Calculated properties

r2SCAN meta-GGA predicts that Ti2IrZn5 (Pbam) has a density of states at the Fermi level with spin-orbit coupling of 0.49 per eV per atom and an E_coh with spin-orbit coupling of 3.20 eV/atom.

r2SCAN meta-GGA predicts that YMg4Pt5 (P4/mmm) has a density of states at the Fermi level with spin-orbit coupling of 0.27 per eV per atom and an E_coh with spin-orbit coupling of 4.56 eV/atom.

r2SCAN meta-GGA gives Ti4Nb4Ir (I4/mmm) a density of states at the Fermi level with spin-orbit coupling of 1.37 per eV per atom and an E_coh with spin-orbit coupling of 5.83 eV/atom.

r2SCAN meta-GGA gives HfPdCu (P4/nmm) a density of states at the Fermi level with spin-orbit coupling of 0.32 per eV per atom.

r2SCAN meta-GGA gives Ta5Nb (Cmmm) a density of states at the Fermi level with spin-orbit coupling of 1.31 per eV per atom and an E_coh with spin-orbit coupling of 7.32 eV/atom.

r2SCAN meta-GGA predicts that Fe3Rh4Ir2 (C2/m) has a density of states at the Fermi level with spin-orbit coupling of 0.95 per eV per atom and an E_coh with spin-orbit coupling of 5.38 eV/atom.

r2SCAN+rVV10 gives BiThNSe2 (P4/nmm) a density of states at the Fermi level with spin-orbit coupling of 0.03 per eV per atom.

r2SCAN meta-GGA predicts that Ca2RuPt3Si4 (P-4m2) has a density of states at the Fermi level with spin-orbit coupling of 0.40 per eV per atom and an E_coh with spin-orbit coupling of 5.42 eV/atom.

r2SCAN meta-GGA gives Co2RhPt (I4/mmm) a density of states at the Fermi level with spin-orbit coupling of 0.76 per eV per atom and an E_coh with spin-orbit coupling of 4.98 eV/atom.

r2SCAN+rVV10 gives As4Te3 (R-3m) a density of states at the Fermi level with spin-orbit coupling of 0.05 per eV per atom.

r2SCAN meta-GGA gives Tb2Pt7In16 (Cmmm) a density of states at the Fermi level with spin-orbit coupling of 0.39 per eV per atom.

r2SCAN meta-GGA predicts that Ag4Au3Sn2 (C2/m) has a density of states at the Fermi level with spin-orbit coupling of 0.31 per eV per atom.

r2SCAN meta-GGA gives Y2Pt4In3Sn (P-4m2) a density of states at the Fermi level with spin-orbit coupling of 0.33 per eV per atom.

r2SCAN meta-GGA predicts that Sc8PtGa2 (C2/m) has a density of states at the Fermi level with spin-orbit coupling of 0.84 per eV per atom.

r2SCAN meta-GGA predicts that Ti2NiPt2CuZn2 (P-4m2) has a density of states at the Fermi level with spin-orbit coupling of 0.53 per eV per atom and an E_coh with spin-orbit coupling of 4.46 eV/atom.

r2SCAN meta-GGA predicts that Au3InSn (P21/m) has a density of states at the Fermi level with spin-orbit coupling of 0.36 per eV per atom.

r2SCAN meta-GGA predicts that Ta2V3Mo6 (C2/m) has a density of states at the Fermi level with spin-orbit coupling of 0.62 per eV per atom.

r2SCAN meta-GGA gives RuIr2 (P-3m1) a density of states at the Fermi level with spin-orbit coupling of 0.90 per eV per atom and an E_coh with spin-orbit coupling of 6.32 eV/atom.

r2SCAN meta-GGA gives Ag3Au2Zn3 (Pmmm) a density of states at the Fermi level with spin-orbit coupling of 0.26 per eV per atom.

r2SCAN meta-GGA gives SrMgAuSn2 (I-4m2) a density of states at the Fermi level with spin-orbit coupling of 0.22 per eV per atom.

r2SCAN meta-GGA predicts that ScHfZr2P4 (P2/m) has a density of states at the Fermi level with spin-orbit coupling of 0.40 per eV per atom and an E_coh with spin-orbit coupling of 5.88 eV/atom.

r2SCAN meta-GGA gives Ca8Au2Al (C2/m) a density of states at the Fermi level with spin-orbit coupling of 0.59 per eV per atom.

r2SCAN+U predicts that Ac4Cu3MnO12 (Im-3m) has a density of states at the Fermi level with spin-orbit coupling of 0.08 per eV per atom.

r2SCAN meta-GGA gives Hf5Mn4Pt (P4/mmm) a density of states at the Fermi level with spin-orbit coupling of 0.77 per eV per atom and an E_coh with spin-orbit coupling of 5.07 eV/atom.

r2SCAN meta-GGA gives TaAu4 (I4/mmm) a density of states at the Fermi level with spin-orbit coupling of 0.41 per eV per atom.

r2SCAN meta-GGA predicts that W5Mo (C2/m) has a density of states at the Fermi level with spin-orbit coupling of 0.36 per eV per atom.

r2SCAN meta-GGA gives Mo2Rh5Pt (Amm2) a density of states at the Fermi level with spin-orbit coupling of 0.84 per eV per atom.

r2SCAN meta-GGA predicts that Fe4SnP12 (Im-3) has a density of states at the Fermi level with spin-orbit coupling of 0.18 per eV per atom.

r2SCAN meta-GGA gives Sc2W2C3 (C2/m) a density of states at the Fermi level with spin-orbit coupling of 0.27 per eV per atom and an E_coh with spin-orbit coupling of 7.02 eV/atom.

r2SCAN meta-GGA gives ScZrPTe (R3m) a density of states at the Fermi level with spin-orbit coupling of 0.18 per eV per atom.

r2SCAN meta-GGA predicts that Sc4Ag3Au2 (P-3m1) has a density of states at the Fermi level with spin-orbit coupling of 0.76 per eV per atom.

r2SCAN meta-GGA predicts that PtCu2Ag (Cmmm) has a density of states at the Fermi level with spin-orbit coupling of 0.28 per eV per atom.